Within r2SCAN meta-GGA, Hf6Si2P in P-62m is found to have an average DOS within approximately ±0.2 eV of the Fermi level of 0.252 states/eV per atom. The (100) surface of Sc5SnTe5 in C2/m (12.2 Å film) was studied in HSE06 hybrid DFT, where its average DOS within approximately ±0.2 eV of the Fermi level equals 0.321 states/eV per atom.